Calculated properties

rev-vdW-DF2 predicts that the reaction Al(CH3CH(CH2)CH3)* + H* → Al* + CH3CH(CH3)CH3* on Al-terminated D023-ZrAl3(110) has an Al-C bond length in the transition state (breaking bond) of 2.23 angstrom, a C-H bond length in the transition state (forming bond) of 1.46 angstrom, a TS imaginary mode frequency with a frozen slab (absolute value) of 1340 cm⁻¹, a total net Bader charge of the adsorbed species in the TS geometry of -0.24 e and a zero-point vibrational energy correction to the forward reaction barrier of -0.02 eV. hybrid DFT (HSE06) gives diffusion of interstitial F in zinc-blende ZnSe (path: the lowest for long-range travel, charge -1) (remark: not checked against measurements) a barrier height for migration of 1.20 eV, a migration volume ΔVm = ∂Em/∂P of -1.3 Å³, a strain derivative of the migration barrier for biaxial strain in the (001) plane (tensile positive), minimum over orientations of -37 meV/%, a dE_m/dε for in-plane biaxial strain, (001) plane (ε > 0 in tension, max. over orientations) of 25 meV/%, a (∂Em/∂ε)_min over orientations, uniaxial stress along [110], tension positive of -62 meV/% and a largest (most positive) strain coefficient of the migration energy among orientations, under uniaxial tension along [110] of 24 meV/%. PBEsol on HSE06 geometries gives the Ga_{Si}–Au_{Si} complex in diamond cubic Si in Fd-3m, No. 227 (charge 0, spin 1, about C3v symmetry, nucleus: Si with 4 Si at 2.35 to 2.36 Å, 5.94 Å from the atom with the most spin, mean of 6 alike) (remark: the ground state is unsure) a N↑ − N↓ in the atom's Voronoi cell of 0.031 electrons. RPBE//rev-vdW-DF2 predicts that the reaction TiCpCl3* + Si* → TiCpCl2* + SiCl* on Si-terminated TiSi(210) (axes b < c < a) (remark: the saddle is only one stage's, and another may be higher; DFT didn't follow the whole path) has an energy barrier measured from the isolated adsorbed reactants of 0.55 eV.